Computed values

## Y6AsP2S3 (C2/m)
DFT-r2SCAN results
interband ε2 (3 eV): 5.1
interband ε2 (5 eV): 7.3

## ScTiCu4Al2 (P4/mmm)
DFT-r2SCAN results
interband ε2 (0.5 eV): 35
interband ε2 (0.75 eV): 22
interband ε2 (1 eV): 22
interband ε2 (1.25 eV): 26
interband ε2 (1.5 eV): 21
interband ε2 (2 eV): 12

## HfNi4Ga3 (No. 123)
DFT-r2SCAN results
interband ε2 (0.5 eV): 34
interband ε2 (0.75 eV): 35
interband ε2 (1 eV): 24
interband ε2 (1.25 eV): 20
interband ε2 (1.5 eV): 17
interband ε2 (2 eV): 14

## TiRh (Cmcm)
DFT-r2SCAN results
interband ε2 (0.5 eV): 53
interband ε2 (0.75 eV): 49
interband ε2 (1 eV): 41
interband ε2 (1.25 eV): 43
interband ε2 (1.5 eV): 32
interband ε2 (2 eV): 23

## Ba2In2Sn3 (No. 12)
DFT-r2SCAN results
interband ε2 (3 eV): 15
interband ε2 (5 eV): 4.7

## HfCoNi2 (No. 123)
DFT-r2SCAN results
interband ε2 (0.5 eV): 21
interband ε2 (0.75 eV): 22
interband ε2 (1 eV): 23
interband ε2 (1.25 eV): 22
interband ε2 (1.5 eV): 22
interband ε2 (2 eV): 39

## YNi7O12 (No. 204)
r2SCAN+U results
interband ε2 (0.5 eV): 23
interband ε2 (0.75 eV): 15
interband ε2 (1 eV): 8.7
interband ε2 (1.25 eV): 11
interband ε2 (1.5 eV): 8.4
interband ε2 (2 eV): 5.7

## V6WMo2 (Fmmm)
DFT-r2SCAN results
interband ε2 (3 eV): 21
interband ε2 (5 eV): 13

## Sc3Bi2Se (C2/m)
r2SCAN+rVV10 results
interband ε2 (0.5 eV): 8.4
interband ε2 (0.75 eV): 11
interband ε2 (1 eV): 11
interband ε2 (1.25 eV): 12
interband ε2 (1.5 eV): 13
interband ε2 (2 eV): 12

## HfZr12In3 (No. 123)
DFT-r2SCAN results
interband ε2 (3 eV): 14
interband ε2 (5 eV): 6.9

## Ca3Mg2 (No. 43)
DFT-r2SCAN results
interband ε2 (0.5 eV): 103
interband ε2 (0.75 eV): 37
interband ε2 (1 eV): 19
interband ε2 (1.25 eV): 11
interband ε2 (1.5 eV): 6.8
interband ε2 (2 eV): 4.2

## Sc2Ru3Sn5 (I-43m)
DFT-r2SCAN results
interband ε2 (3 eV): 19
interband ε2 (5 eV): 11